Computed values

Crystal  Space group  System  Functional  Remark  Result
acid-mediated hydrolysis of the silicon–chlorine bond by aqueous H3O⁺ on a halogen-etched silicon surface modeled as a Si(SiH3)3–Cl cluster  -  3 additional explicit H₂O, etchant at 1 mol L⁻¹, associative reaction path  LC-ωPBE-D3(BJ)/SMD//B3LYP-D4  this method missed its lab check; in ωB97M-V/SMD it lies below a neighboring minimum, so is no barrier from that side; probably too high, as the hydronium must stay beside the bond  Gibbs energy of the first transition state relative to the separated reactants (Si-O forms, 25 °C) 63.6 kJ/mol
monoclinic hafnia  -  As substitutional on Hf, μ_tot(q = -3) = 0 μB, μ_tot(q = -4) = 1 μB  DD-r2SCAN  one charge is never the lowest (negative U); the same atoms are lower as another defect; it has rearranged away from the named sites  transition level above valence band (-3/-4) 6.00 eV; transition level below conduction band (-3/-4) 0.58 eV
dissociative ionization of gaseous MoOCl2 into MoOCl + Cl⁺ + 2 e⁻ by electron impact  -  -  CCSD(T)//ωB97X-D3(BJ)  not checked against measurements; some of this molecule's thresholds have a large triples correction  thermochemical threshold energy at 0 K 17.25 eV
amorphous InGaZnO4 of low density (4.75 g/cm³)  -  Ga atom (bonded to 4 O; 3.64 Å from the defect) at an O vacancy (charge 0; the missing O was bonded to 1 In and 2 Ga; nearest metals In at 1.6 Å, Ga at 1.6 Å, Ga at 2.5 Å, Ga at 3.3 Å and Ga at 3.6 Å)  LAK on r2SCAN geometries  such values missed their lab check; a learned potential made the glass; includes a lasting rearrangement of the glass  quadrupole coupling C_Q of ⁷¹Ga -15.5 MHz
amorphous phase of In-Ga-Zn-O with 10:1:1 cation stoichiometry  -  O atom (neighbours In at 2.06 Å (which has 5 O), In at 2.09 Å (6 O), In at 2.10 Å (5 O)), quenched sample no. 1, free of defects  LAK ΔSCF on r2SCAN geometries  not checked against measurements; a learned potential made the glass  core-level O 1s binding-energy shift (relative to its element's mean in the defect-free film) 0.02 eV
body-centered cubic niobium  -  Ga-vacancy complex, ground-state configuration along the migration path  RPBE  the same calculation in PBEsol missed its lab check  relaxation volume -11.0 Å³
aluminum (Al)  Fm-3m  freestanding (111) thin film (t = 1.15 nm), 5-monolayer film, J ∥ [10-1], 300 K  DFT (r2SCAN)  not checked against measurements  ballistic conductance per width 20.5 G₀/nm; ballistic conductance per cross-sectional area 1.38 ×10¹⁵ S/m²; ratio to the bulk's ballistic conductance per area 1.01; ratio to the bulk's conductivity (at the same constant relaxation time) 0.844
Si0.5Ge0.5(100)-(2×1), with one H on each dimer atom  -  etch step (*Ge)2(*SiH)GeH + H2O2(g) → (*Ge)2GeH(OH) + *SiH(OH) (H2O2 breaking the Ge-Si dimer bond), 1.22 nm² surface cell  RPBE//r2SCAN+rVV10  not checked against measurements; one random arrangement of the alloy  reaction energy (from the separated reactants to the product) -3.85 eV
N adatom on Si/Ti-terminated Ti5Si3(0001)  -  -  optB88-vdW//rev-vdW-DF2  the same calculation in rev-vdW-DF2 missed its lab check; the program warned about an electronic state  formation energy (against NH3(g) and H2(g)) -1.97 eV
clean β-Ga2O3(010) slab  -  surface O atom (bonded to Ga, and to Hf of the adsorbate; 0.8 Å above the adsorbate-free surface's top heavy atom) beside the adsorbed product of the step HfCl4 → HfCl3* + Cl*, surface coverage 0.73 nm⁻²  HSE06 ΔSCF on r2SCAN+rVV10 geometries  its lab check passed, but had no case like this; the surface is metastable, as it has a lower form; the product may have lower forms  core-level O 1s binding energy (from the vacuum level of the adsorbate-free surface, calibrated to one measured line) 536.38 eV; core-level O 1s binding-energy shift (relative to the substrate's own line) 0.08 eV
reaction H2* + Cl* → HCl* + H* on Mo(321)  -  -  rev-vdW-DF2  not checked against measurements  reaction energy (each species adsorbed separately) 1.69 eV
hydroxylated tetragonal SrTiO3(001), SrO-ended, with 3.3 OH that bridge two Sr and 3.3 lattice OH per nm²  -  etch step *Sr + *OH + HF(g) → *Sr-F + H2O(g) (HF turning OH into H2O, with its F going to Sr), 1.21 nm² surface cell  RPBE//r2SCAN+rVV10  not checked against measurements; a better way to the gas may need less; the surface is metastable, as it has a lower form  desorption energy of the gaseous product 0.69 eV
N(Si)2 dangling-bond defect near the interfaces of Si3N4 with the polar faces of Al0.25Ga0.75N  -  2.4 Å into the amorphous Si3N4 from interface 2, the N face, (000-1), of Al0.25Ga0.75N against Si3N4, total charge 0, reaction: N• + H2 → N-H + H  hybrid DFT (HSE06)  one path at one site in one model; the released atom ends up bonded, not free; not checked against measurements  forward barrier 0.95 eV
methylated amorphous SiO2 (a model of SiOCH), with 2.8 Si-CH3 and 1.4 OH per nm², carrying the product of O-H* + MoOF4 → O-MoOF3* + HF  -  reaction MoOF3* + H2 → MoHF3(OH)*, 1.45 nm² cell, gas at 10 Pa  transition-state theory on ωB97M-V//r2SCAN+rVV10  not checked against measurements; one patch of a glass that a learned potential made; the adsorbed and transition states count from slightly different forms of the surface; the reference surface relaxed to a lower form; the slab may have a lower form; with estimated vibrations  log10 of the rate constant of the reaction from the adsorbed state in s⁻¹ (250 °C) -10.9
wurtzite aluminum nitride  -  interstitial O, orientation-averaged, 1E20 defects/cm3, defect charge +1 e, 1 unpaired e⁻, free-carrier scattering not included  HSE06 (partly with r2SCAN force constants) + T-matrix and Boltzmann transport  the same calculation in r2SCAN missed its lab check on dopants that give free carriers; the defect's scattering is probably a little low; leaves out scattering by the defect's spin or reorientation  reduction of the lattice thermal conductivity at 300 K 45 %; added thermal resistivity at 300 K 2.4 m K/kW
gas-phase ion-pair formation e⁻ + Ti(vinyl)Cl3 → Ti(vinyl)Cl2⁺ + Cl⁻ + e⁻  -  -  r2SCAN-D4//ωB97X-D3(BJ)  not checked against measurements  thermochemical threshold energy at 0 K 8.33 eV
gas-phase dissociative electron attachment e⁻ + Nb(OEt)2 → Nb(OEt)⁻ + OEt  -  -  ωB97M-V//ωB97X-D3(BJ)  not checked against measurements; a structure keeps a stray imaginary mode  thermochemical threshold energy at 0 K 4.37 eV
AlN:Lu (16.7 cat%), layered hexagonal structure with the layers fixed flat  -  stress-free, Al40Lu8N48 SQS supercell, one configuration  r2SCAN+rVV10  not checked against measurements  lattice constant a 3.383 Å; lattice constant c 4.308 Å
P42/nmc tetragonal ZrO2 containing 6.25% aluminum and 6.25% tantalum on the metal sites  -  stress-free, Zr28Al2Ta2O64 SQS supercell, one configuration  DFT (r2SCAN)  the same calculation in r2SCAN+rVV10 missed its lab check; the tetragonal cell is distorted, and is tetragonal only on average; the cell is held, and may deform if free; functionals disagree widely  mean static permittivity (at fixed strain) 87.7; lowest principal static permittivity (at fixed strain) 18.1; middle principal static permittivity (at fixed strain) 46.0; highest principal static permittivity (at fixed strain) 199.0
a 2-atom Ag cluster on monolayer WSe2  -  unreacted with the surface  rev-vdW-DF2  the same calculation in r2SCAN+rVV10 missed its lab check  energy of the heaped or upright form less the flat-lying form -0.04 eV
MgAl2O4 spinel  Fd-3m  Fe on Mg's site  hybrid DFT (HSE06)  this method missed its lab check  highest stable charge 1 e; lowest stable charge -1 e
clean Ru(0001) surface  -  reaction Hf(MeCp)2Me(OMe) → C14H19HfO* + H* (by C-H scission; Hf(MeCp)2Me(OMe) = methoxo(methyl)bis(methylcyclopentadienyl)hafnium) at a full inhibitor layer of butanal (bound by butanal → C4H7O* + ½ H2; 3.8 per nm²), less one molecule per cell,, 1.57 nm² supercell  r2SCAN+rVV10  -  reacting C-H distance at the transition state 1.61 Å; reacting H-Ru distance at the transition state 1.70 Å; reacting C-Ru distance at the transition state 2.32 Å
YTe2  P4/nmm  relaxed using the r2SCAN functional  DFT (r2SCAN)  without dispersion, so weakly bound layers or chains may lie too far apart  ballistic conductance per area (across the (001) plane) 0.0116 ×10¹⁵ S/m²; ballistic conductance per area (across the (100) plane) 0.378 ×10¹⁵ S/m²; ballistic conductance per area (across the (110) plane) 0.311 ×10¹⁵ S/m²; ballistic conductance per area (across the (101) plane) 0.338 ×10¹⁵ S/m²; ballistic conductance per area (across the (111) plane) 0.293 ×10¹⁵ S/m²
[Cu(C7H3NO4)(H2O)2] (solvent: water)  -  square pyramidal, doublet, ligand bound by 2 carboxyl O and 1 ring N; ligand, in any protonation state: dipicolinate  ωB97M-V/SMD//B3LYP-D4 with no outer waters  -  Wiberg bond order from Cu to the ligand's ring N 0.27; Wiberg bond order from Cu to the ligand's carboxyl O 0.20; lowest Wiberg bond order from Cu to water 0.07; highest Wiberg bond order from Cu to water 0.16